Calculated properties

| Compound | System | Method | Remark | Bond length N-H [Å] | Bond length N-Si [Å] | Height above the adsorbate-free surface's top heavy atom [Å] |
|---|---|---|---|---|---|---|
| β-Si3N4(0001) with 6.0 NH2 and 6.0 NH per nm² | N atom (in C2H9N2Si; bonded to 2 H and Si) of the adsorbed product of the step N-SiH(NMe2)2* + NH3 → N-SiH(NH2)(NMe2)* + HNMe2 (earlier: SiH(NMe2)3 binds at N-H and loses NMe2 as HNMe2), coverage 0.67 per nm² | r2SCAN+rVV10 | the product may have lower forms | 1.01 | 1.71 | 2.2 |